With HSE06 on r2SCAN geometries, we obtain for an O atom (bonded to 2 In and 1 Ga; 3.14 Å from the defect) at an O vacancy (charge +2; the missing O was bonded to 1 In and 2 Ga; nearest metals Ga at 2.0 Å, In at 2.0 Å, Ga at 3.0 Å, Ga at 3.1 Å and Ga at 3.5 Å) in In-Ga-Zn oxide (amorphous, 2:3:1 metal atomic ratio) (remark: such values missed their lab check; a learned potential made the glass) a ¹⁷O NMR quadrupolar coupling parameter C_Q of 4.82 MHz.
Calculations on an O atom (bonded to 1 In, 2 Ga and 1 Zn; 2.83 Å from the defect) at an O vacancy (charge +2; the missing O was bonded to 2 Ga and 1 Zn; nearest metals Ga at 2.1 Å, Ga at 2.4 Å, Ga at 2.8 Å, Ga at 3.0 Å and Zn at 3.2 Å) in amorphous In-Ga-Zn oxide (In:Ga:Zn = 1:4:1) with DFT (r2SCAN) (remark: such values missed their lab check; a learned potential made the glass) yield a ¹⁷O NMR quadrupolar coupling parameter C_Q of -2.75 MHz and a quadrupole asymmetry parameter η of 0.75.